First-principles data

[r2SCAN+rVV10] bare InAs(110), etch step (*As)2(*AsH)InF → the surface without it + InF(g) (InF leaving; once the site has reacted with 1 HF), 1.57 nm² cell (remark: it's only for a move to another site; the saddle may be that of another motion): q_Bader(In, reacting atom) at the TS = 0.95 e